Calculated properties

amorphous SiO2 with 4.1 F per nm², etch step (*O)2SiF2 + HF(g) + NH3(g) → (*O)SiF3 + *OH + NH3(g) (HF breaking the Si-O back bond, with NH3 as the proton's relay), at the Si that starts bonded to F at 1.56, F at 1.58, O at 1.60 and O at 1.61 Å, whose 1.61 Å bond breaks, 1.45 nm² cell / r²SCAN+rVV10 (remark: one patch of a glass that a learned potential made; one site of one small amorphous model; the saddle covers only a later part of the step; the surface is metastable, as it has a lower form; charges from the smooth valence density) / Bader effective charge of the reacting O atom at the reaction's saddle point: -1.51 e / Bader effective charge of the reacting Si atom at the reaction's saddle point: 3.28 e / Bader effective charge of the reacting F atom at the reaction's saddle point: -0.84 e / Bader effective charge of the reacting N atom at the reaction's saddle point: -1.26 e
a-HfO2 slab with 6.7 surface OH per nm², reaction HfCl4 → HfCl3* + Cl* at a full inhibitor layer of butanethiol (bound by BuSH + OH* → C4H9S* + H2O; 3.3 per nm²), less one molecule per cell,, lateral cell area: 1.19 nm² / r²SCAN+rVV10 (remark: one patch of a glass that a learned potential made) / atoms-in-molecules (AIM) charge of the reacting O atom at the transition state: -1.32 e / atoms-in-molecules (AIM) charge of the reacting Cl atom at the transition state: -0.74 e